orthorhombic Al4Au3Pt3Ca2 in Cmmm, No. 65 / LDA / calculated band gap: 0.0 eV
trigonal Nb5Ta4 in P-3m1, No. 164 / HISS / calculated band gap: 0.0 eV
tetragonal NbNaK2O4 in I-4, No. 82 / RS-DDH / calculated band gap: 7.2 eV
trigonal Al2In4PSb5 in P3m1, No. 156, on the lattice of In4Al2PAs5 / PBEsol / calculated band gap: 0.0 eV
Li2BaSrSb2 in P-4m2 / SCAN+rVV10 / calculated band gap: 1.7 eV
Fr2Cs2CuBr3 in Cmmm / DD-r2SCANH / calculated band gap: 3.7 eV
orthorhombic AlKRbF5 in Pmmm, No. 47, +1.5% shear strain between [010] and [100] / DD-RSH-CAM+SOC / calculated band gap: 13.5 eV
trigonal ZnTe in P-3m1, No. 164 / HSE06+D3(BJ) / calculated band gap: 1.7 eV; vs observed: ZnTe (F-43m): band gap 2.3 eV (300 K)
tetragonal SnCu2MgS4 in P-42m, No. 111 / HSE06 / calculated band gap: 1.2 eV; vs observed: SnCu2MgS4 (I-42m): band gap 1.6 eV
Na3BiS4 in I-43m, on the lattice of Na3SbS4 / PBEsol+D3(BJ) / calculated band gap: 0.6 eV
trigonal Mo2VSiC4 in P3m1, No. 156 / r2SCAN+SOC / calculated band gap: 0.0 eV
tetragonal TiHfN2O in I4mm, No. 107 / HSE06 / calculated band gap: 2.1 eV
tetragonal CaNaP in P4/nmm, No. 129 / r2SCAN / calculated band gap: 1.9 eV
wurtzite BP, +1% biaxial strain in the (10-10) plane / r2SCAN0 / calculated band gap: 2.5 eV; vs observed: unstrained BP (adamantine, F-43m): band gap 2.0 eV (300 K)
hexagonal VSSe in P6_3mc, No. 186 / rVV10 / calculated band gap: 0.0 eV
CdGeN2 in I-42d, -0.8% biaxial strain in the (001) plane / HSE06 / calculated band gap: 2.1 eV
chalcopyrite ZnSiN2, +2% biaxial strain in the (110) plane / r2SCAN0 / calculated band gap: 5.6 eV
monoclinic Al4NPSb2 in Pm, No. 6, on the lattice of Al4NPAs2 / HSE06 / calculated band gap: 0.0 eV
orthorhombic TaGa2AsO8 in Cmmm, No. 65, -3.6% biaxial strain in the (010) plane, other dimensions held / DSH+SOC / calculated band gap: 4.8 eV
monoclinic Al2NiPt in Cm, No. 8 / TPSS / calculated band gap: 0.0 eV
monoclinic V2SrO6 in C2/m, No. 12, at 6 GPa / DD-r2SCANH / calculated band gap: 4.4 eV
rhombohedral AlBiO3, +2.4% biaxial strain in the (11-20) plane, other dimensions held / TM / calculated band gap: 2.7 eV
HfZrCSb in P-6m2 / HSE03+SOC / calculated band gap: 0.0 eV
monoclinic InNaAg2I4 in P2/m, No. 10 / TPSSh / calculated band gap: 1.9 eV